Simulation summary

| formula | case | method | remark | result |
|---|---|---|---|---|
| the reaction Rh(CH2CHCH2)(CO)2* → Rh(CH2CHCH2)(CO)* + CO* on Al/Rh-terminated RhAl(110) precovered with 15.8 Al per nm² | 1.01 nm² cell | rev-vdW-DF2 | the surface itself rearranges | TS Rh···C distance (bond cleavage) 2.56 angstrom; transition-state imaginary-mode wavenumber with immobile slab atoms, sign dropped 74 cm⁻¹; E_ZPE(TS) − E_ZPE(IS) -0.05 eV |
| reaction Rh(CH2CHCHCH2)(Cp)* → Rh(CH2CHCHCH2)* + (Cp)* on Rh(111) precovered with 7.6 CO per nm² | supercell area of 1.57 nm² | rev-vdW-DF2 | - | TS Rh···C distance (bond cleavage) 2.55 angstrom; transition-state imaginary-mode wavenumber with immobile slab atoms, sign dropped 28 cm⁻¹; q_Bader(ads) at the TS 0.49 e; E_ZPE(TS) − E_ZPE(IS) -0.04 eV |